Computed values

Crystal  Symmetry  Case  Method  Remark  Result
bixbyite indium sesquioxide  #206  Ge-for-In substitution, S6 site of the In sublattice, net charge +1, 1x10^20 defects per cm^3, ignoring scattering by free electrons and holes  PBEsol (partly with r2SCAN force constants) + T-matrix and Boltzmann transport  the same calculation in r2SCAN missed its lab check on dopants that give free carriers; the defect's scattering is probably a little low  mean phonon-defect scattering rate (0.5 THz) 0.0085 ns⁻¹; mean phonon-defect scattering rate (1 THz) 0.13 ns⁻¹; mean phonon-defect scattering rate (1.5 THz) 0.68 ns⁻¹; mean phonon-defect scattering rate (2 THz) 2.4 ns⁻¹; mean phonon-defect scattering rate (3 THz) 20 ns⁻¹; mean phonon-defect scattering rate (4 THz) 41 ns⁻¹
zinc-blende Ge0.5Si0.5  -  Al interstitial, ordered approximant, net defect charge +1 e, 1×10²⁶ defects/m³, e-ph scattering omitted  r2SCAN + T-matrix and Boltzmann transport  this method missed its lab check on dopants that give free carriers; the real, disordered material conducts heat much less well  mean phonon-defect scattering rate (0.5 THz) 0.0076 ns⁻¹; mean phonon-defect scattering rate (1 THz) 0.13 ns⁻¹; mean phonon-defect scattering rate (1.5 THz) 0.93 ns⁻¹; mean phonon-defect scattering rate (2 THz) 6.7 ns⁻¹; mean phonon-defect scattering rate (3 THz) 50 ns⁻¹; mean phonon-defect scattering rate (4 THz) 45 ns⁻¹
3C-silicon carbide  -  Pd-for-Si substitution, [defect] = 1×10²⁰ cm⁻³, q = +2, ignoring scattering from mobile carriers  PBEsol (partly with r2SCAN force constants) + T-matrix and Boltzmann transport  the same calculation in r2SCAN missed its lab check on dopants that give free carriers; the defect's scattering is probably a little low; from a small supercell, whose images affect the defect strongly  mean phonon-defect scattering rate (2 THz) 1.2 ns⁻¹; mean phonon-defect scattering rate (3 THz) 16 ns⁻¹; mean phonon-defect scattering rate (4 THz) 550 ns⁻¹; mean phonon-defect scattering rate (6 THz) 67 ns⁻¹; mean phonon-defect scattering rate (8 THz) 88 ns⁻¹; mean phonon-defect scattering rate (12 THz) 100 ns⁻¹
monoclinic gallia  -  Na-for-Ga substitution, octahedral Ga site, -2 charge state, free-carrier scattering neglected, defect concentration 1×10²⁰ cm⁻³  r2SCAN + T-matrix and Boltzmann transport  this method missed its lab check on dopants that give free carriers; the defect's scattering is probably a little low  mean phonon-defect scattering rate (1.5 THz) 1.4 ns⁻¹; mean phonon-defect scattering rate (2 THz) 5.2 ns⁻¹; mean phonon-defect scattering rate (3 THz) 26 ns⁻¹; mean phonon-defect scattering rate (4 THz) 57 ns⁻¹; mean phonon-defect scattering rate (6 THz) 87 ns⁻¹